Computed values

According to revTPSS, La2PdCuSi4 [Amm2] has an electronic density of states near the Fermi level (within about 0.2 eV) of 0.307 states/eV per atom.

According to rVV10, Sn2Te3 [R-3m] has an electronic density of states near the Fermi level (within about 0.2 eV) of 0.504 states/eV per atom.

At the WC level, AuGeSb [F-43m] shows an electronic density of states near the Fermi level (within about 0.2 eV) of 0.281 states/eV per atom and a mean carrier speed at the Fermi energy of 8.008 10⁵ m/s.

At the optB88-vdW level, Ir7Al3 [C2/m] (+1% biaxial strain in the (010) plane) shows an electronic density of states near the Fermi level (within about 0.2 eV) of 0.570 states/eV per atom.

At the r2SCAN meta-GGA level, body-centered cubic vanadium (-1% biaxial strain in the (111) plane) shows an electronic density of states near the Fermi level (within about 0.2 eV) of 1.693 states/eV per atom, a mean carrier speed at the Fermi energy of 4.089 10⁵ m/s, a strain energy of 0.785 meV atom⁻¹ and an average of the two in-plane principal stresses (tension taken as positive) of -1.069 GPa.

At the r2SCAN+SOC level, ScMnRh2 [P4/mmm] shows an electronic density of states near the Fermi level (within about 0.2 eV) of 0.394 states/eV per atom, a largest on-site spin moment of 3.914 Bohr magnetons and a largest orbital moment magnitude on any atom of 0.018 Bohr magnetons.

At the r2SCAN meta-GGA level, Zr6W [R-3] shows an electronic density of states near the Fermi level (within about 0.2 eV) of 1.191 states/eV per atom.

At the r2SCAN meta-GGA level, Hf5AlRh4 [P4/mmm] (at 6 GPa) shows an electronic density of states near the Fermi level (within about 0.2 eV) of 0.730 states/eV per atom.

According to DFT (PBEsol), Zr4RhFe [I422] has an electronic density of states near the Fermi level (within about 0.2 eV) of 1.108 states/eV per atom.

According to DFT (PBEsol), Cs2CuTlF6 [Fm-3m] has an electronic density of states near the Fermi level (within about 0.2 eV) of 0.290 states/eV per atom, a spin polarization around the Fermi energy of -70.05 % and a largest on-site spin moment of 0.302 Bohr magnetons.

At the MVS level, Co6BGa2 [P-62m] shows an electronic density of states near the Fermi level (within about 0.2 eV) of 1.206 states/eV per atom, a spin polarization around the Fermi energy of -81.66 % and a largest on-site spin moment of 1.587 Bohr magnetons.

According to DFT-LDA, cadmium oxide [Pm-3m] (at 6 GPa) has an electronic density of states near the Fermi level (within about 0.2 eV) of 0.221 states/eV per atom and a mean carrier speed at the Fermi energy of 1.689 10⁵ m/s.

According to WC, Au2InSn [P4/mmm] (on the lattice of Au2AgSn) has an electronic density of states near the Fermi level (within about 0.2 eV) of 0.399 states/eV per atom.

According to r2SCAN meta-GGA, CaAg6Sn2 [P4/mmm] (on the lattice of SrAg6Sn2) has an electronic density of states near the Fermi level (within about 0.2 eV) of 0.284 states/eV per atom.

At the HSEsol level, Ti2Ir3CuSi4 [P-4m2] (on the lattice of Zr2Ir3CuSi4) shows an electronic density of states near the Fermi level (within about 0.2 eV) of 0.336 states/eV per atom.

At the vdW-DF-cx level, La4Pb2O [I4/mmm] (-1.2% uniaxial strain along [100]) shows an electronic density of states near the Fermi level (within about 0.2 eV) of 1.193 states/eV per atom.